According to HSE06 hybrid DFT, NaCa2SbO (P4/mmm) has a calculated energy gap of 1.35 eV.
At the r2SCAN+rVV10 level, (NH$_4$)$_4$(H$_6$TeO$_6$)$_2$(P$_4$O$_{12}$)·2H$_2$O (P$\bar{1}$) shows a calculated energy gap of 4.90 eV.
According to r2SCAN meta-GGA, La2GaSi3 (Imm2) has a calculated energy gap of 0.00 eV.
At the HSE06 hybrid DFT level, Fe2WO6 (Pnnm) shows a calculated energy gap of 3.18 eV.
According to r2SCAN meta-GGA, Ce$_2$Ni$_5$C$_3$ (P4/mbm) has a calculated energy gap of 0.00 eV.
According to HSE06 hybrid DFT, CuMg7O8 (P4/mmm) has a calculated energy gap of 0.81 eV.
At the HSE06 hybrid DFT level, Bi$_8$Te$_9$ (R$\bar{3}$m) shows a calculated energy gap of 0.00 eV.
At the GW (G0W0 from r2SCAN) level, Be$_2$GeSiAs$_4$ (I$\bar{4}$) shows a calculated energy gap of 1.55 eV.